the reaction CH3CH(CH3)OH* → CH3CH(CH3)O* + H* on Ru(0001) precovered with 2.9 CH2CHCH2 per nm², 1.02 nm² cell by RPBE//rev-vdW-DF2 (remark: any barrier to entering the layer is left out) => Ea,app (from the gas-phase reactant) 1.18 eV